{"compound": "amorphous In-Ga-Zn-O (In:Ga:Zn = 1:2:1)", "system": "Ga atom (bonded to 5 O; 3.73 Å from the defect) at an O vacancy with one H 3.9 Å away (charge -1; as H on metal; the missing O was bonded to 1 In and 2 Ga; the metals nearest to the vacant site are In at 1.4 Å, Ga at 1.7 Å, Zn at 2.2 Å, Ga at 2.8 Å and Zn at 3.6 Å)", "method": "DFT-r2SCAN", "remark": "not checked against measurements; a learned potential made the glass; metals trap two of the electrons, and in HSE06 such forms are almost never as stable as charge +1; without the cell's charged background, about 0.2 eV higher per unit of positive charge; with the core hole its sign may differ", "initial-state Ga 1s binding-energy shift (relative to its element's mean in the defect-free film) [eV]": 0.02, "initial-state Ga 1s binding-energy shift (relative to the same atom without the defect) [eV]": 0.17}
{"compound": "Al3Ti", "space_group": "I4/mmm", "system": "Ar bound to the Al vacancy, most stable Al vacancy site, Ar with 4 Ti and 8 Al neighbors", "method": "DFT-r2SCAN", "remark": "not checked against measurements; the lowest interstitial has a host atom off its site, which may take a high barrier to reach; in the undisturbed crystal it would dissolve less, bind to vacancies much more strongly and perhaps move faster", "binding energy of interstitial Ar to the vacancy (positive if they attract, without zero-point energy) [eV]": 4.65, "binding energy of interstitial Ar to the vacancy (positive if they attract, with zero-point energy) [eV]": 4.65}
{"compound": "inward diffusion of B at the Si/Ti-terminated C54-TiSi2(131) surface", "system": "axes a < b < c, 1.4 B atoms/nm², from its most stable site up to 2.15 Å deep to that 2.15 to 4.3 Å deep", "method": "r2SCAN+rVV10 on rescaled rev-vdW-DF2 geometries", "remark": "not checked against measurements; the saddle leads to a state with a displaced host atom", "overall barrier (without zero-point energy) [eV]": 1.25}
{"compound": "(000-1) face of 4H-SiC with one hydrogen atom bonded to every surface carbon atom", "system": "etch step (*Si)3CH + F2(g) → (*Si)2CHF + *SiF (F2 breaking the C-Si back bond), cell area 0.98 nm²", "method": "r2SCAN+rVV10", "remark": "on the hexagonally stacked one of this polytype's two terraces", "length of the new C-F bond in the product [Å]": 1.41, "length of the new Si-F bond in the product [Å]": 1.70}
{"compound": "ZrBr2* → ZrBr* + Br* on Si-terminated ZrSi2(021) (c < a < b)", "method": "harmonic transition-state theory on RPBE//rev-vdW-DF2", "log10 of the forward rate constant in s⁻¹ (200 °C)": 4.5, "log10 of the forward rate constant in s⁻¹ (300 °C)": 5.9, "log10 of the forward rate constant in s⁻¹ (400 °C)": 6.9, "log10 of the backward rate constant in s⁻¹ (300 °C, per site at unit coverages)": 5.9}
{"compound": "α-AlF3(01-12) decorated with a single added AlF3 unit", "system": "ligand transfer F* + Ga(NMe2)3 → NMe2* + GaF(NMe2)2, which hands NMe2 to the added Al atom (originally bonded to 5 F), 1.92 nm² supercell", "method": "ωB97M-V//r2SCAN+rVV10", "remark": "not checked against measurements; the product has a lower form", "reaction energy (from the separated reactants to the separated products) [eV]": 0.68, "desorption energy of the gaseous product [eV]": 2.92}
{"compound": "(2×1) Ge(100) with one hydrogen atom chemisorbed on each atom of the surface dimers", "system": "etch step (*Ge)GeBr3 → *GeBr + GeBr2(g) (GeBr2 leaving; once the site has reacted with 2 HBr), cell area 1.28 nm²", "method": "HSE06-D3(BJ)//r2SCAN+rVV10", "remark": "its k-points omit Γ, so the gap may be too wide; the saddle covers only part of the step", "calculated gap of the thin slab with its surface states (at the transition state) [eV]": 1.27}
{"compound": "HfSiO4", "space_group": "I41/amd", "system": "F on O's site next to N on O's site, charge +1, spin 1/2, about Cs symmetry, nucleus: Si with 3 O at 1.62 to 1.63 Å and 1 N at 1.74 Å, 1.74 Å from the atom with the most spin", "method": "DFT-HSE06", "remark": "the isotropic part lacks core polarization", "principal ²⁹Si hyperfine value (smallest in size) [MHz]": 32.4, "principal ²⁹Si hyperfine value (middle in size) [MHz]": 33.5, "principal ²⁹Si hyperfine value (largest in size) [MHz]": 36.0}
{"compound": "2H-MoTe2", "space_group": "P6_3/mmc", "system": "Be-on-Mo substitution", "method": "DFT-HSE06", "remark": "not converged with the cell's size", "transition level above valence band (0/-1) [eV]": 0.49, "transition level below conduction band (0/-1) [eV]": 0.72}
{"compound": "surface reaction O3_ads → O2_ads + O_ads on Ru(0001) with 9.8 × 10¹⁴ cm⁻² of preadsorbed O", "system": "supercell area of 1.02 nm²", "method": "RPBE//rev-vdW-DF2", "remark": "any barrier to entering the layer is left out; no saddle was found on the path", "energy of the proposed path's top relative to the gas-phase reactant [eV]": -1.53}
{"compound": "polar orthorhombic Hf0.5Zr0.5O2 (space group 29) with cation-site Mg at 6.25% and compensating O vacancies on 3.12% of the O sublattice", "system": "ε_biax = -2%, (111) film, one Hf15Zr15Mg2O62 SQS, monodomain, axes: 1 long, 3 along P (P = 0 in fluorite)", "method": "DFT-PBEsol", "remark": "not checked against measurements", "elastic constant C11 [GPa]": 374, "elastic constant C22 [GPa]": 387, "elastic constant C33 [GPa]": 389, "elastic constant C23 [GPa]": 139, "elastic constant C13 [GPa]": 127, "elastic constant C12 [GPa]": 159}
{"compound": "aqueous cleavage of the Si-O bond of Si(OH)3-OB(OH)3⁻ (a cluster model of borosilicate glass) by two HF", "system": "microsolvated by 3 additional H2O, c(preassociated etchant) = 1 mol/L, associative path", "method": "B3LYP-D4/C-PCM", "remark": "this method missed its lab check", "Gibbs energy rise at 25 °C (between the two points that set ωB97M-V's barrier) [kJ/mol]": 77.7}